Q: What does G0W0 from HSE06 give for cadmium manganese oxide (CdMnO2) (C2/m, No. 12) (start: HSE06)?
A: The band gap by G0W0 from HSE06 is 1.76 eV, the least direct gap within one spin by G0W0 from HSE06 is 1.93 eV, the splitting of the conduction edge between the spins by G0W0 from HSE06 is 0.00 eV and the splitting of the valence edge between the spins by G0W0 from HSE06 is 0.00 eV.

Q: What does r²SCAN give for the Li-Pd-Be-Ga compound LiPd5Be3Ga (P4/mmm, No. 123)?
A: The computed band gap is 0.00 eV.

Q: What does r2SCAN+U give for nickel orthotellurate (C2, No. 5)?
A: The magnetic moment is 0.00 μB/atom.

Task: estimate the r2SCAN+U result for Fe5Rh3O12 (P1).
Answer: volume 10.4 Å³/atom

Task: estimate the r²SCAN result for Ni3GeH (Pm-3m, No. 221) (remark: the magnetic order is undecided).
Answer: largest atomic moment 0.06 μB, magnetisation 0.04 T, size of the spin polarisation at Fermi level 5 % and lead of parallel spins over the best other order 0.0 meV per magnetic atom

Task: estimate the GGA-PBE result for lithium beryllium nitride (LiBeN) (P21/c, No. 14).
Answer: energy above competing phases -114 meV/atom

Task: estimate the r²SCAN result for TiNiSi-type MnCoGe.
Answer: density 7.96 g/cm³, energy above competing phases 21 meV/atom and cohesive energy 4.17 eV/atom

Task: estimate the PBE0 result for europium(II) sulfate (I41/a, No. 88).
Answer: band gap by PBE0 5.06 eV

Task: estimate the r²SCAN result for sodium lithium iridium hydride (Na2LiIrH6) (Fm-3m, No. 225).
Answer: density 4.43 g/cm³ and cohesive energy 2.97 eV/atom

Task: estimate the r2SCAN+U result for Ag3FeSc3RhO9 (Pmm2, No. 25).
Answer: magnetic moment 0.00 μB/atom

Q: What does r2SCAN+U give for ZnMn3O4 (P3m1)?
A: The largest atomic moment is 4.00 μB, the magnetisation is 0.00 T and the lead of parallel spins over the best other order is -135 meV per magnetic atom.

Q: What does r2SCAN+D4 give for (CH4O)(Cl2) (P21, No. 4)?
A: The magnetic moment is 0.00 μB/atom.